Calculations on a substitutional Si impurity at the C site (Si<sub>C</sub>) (site 2 of 2) in HfTi<sub>7</sub>C<sub>2</sub>N<sub>2</sub> [Pmm2] (1 out of 8) with r2SCAN yield a substitution energy of 2.9 eV. Calculations on the (110) surface of SrV<sub>2</sub>O<sub>6</sub> [C2/m] (t<sub>film</sub> = 13.4 Å) with PBEsol yield a surface energy of 0.5 J/m2. Calculations on AgAu<sub>3</sub>Hg<sub>4</sub>SeS<sub>3</sub> [P1] with PET-MAD-S 1.6 (machine-learned potential) yield a shear sound speed (polycrystalline) of 0.774 km s⁻¹ and a θ<sub>D</sub> from elastic constants of 89.03 K. Calculations on the (100) surface of Pd<sub>4</sub>Ge [Cmmm] (t<sub>film</sub> = 6.0 Å) with PBEsol (remark: doubtful) yield a density of states within about 0.2 eV of the Fermi energy of 0.554 states/eV per atom. Calculations on a substitutional Sb impurity at the Te site (Sb<sub>Te</sub>) in K<sub>3</sub>TaSeTe<sub>3</sub> [R3m] (1 out of 12) with HSE06 yield a substitution energy of 2.2 eV. With rVV10, we obtain for a two-dimensional crystal of TaWMo<sub>3</sub>S<sub>10</sub> [Cm] (2-layer slab) a cleaving energy of 0.5 J/m2. Calculations on AlB<sub>4</sub>N<sub>4</sub>P [Cm] with r2SCAN yield a mean nearest-neighbour (NN) distance of boron for a coordination number of 3 of 1.646 Å and a mean nearest-neighbour (NN) distance of aluminum for a coordination number of 3 of 1.850 Å. Calculations on La2Y2PtCu3 [Pmm2] with vdW-DF2 yield an atomic volume of 26 Å³/atom.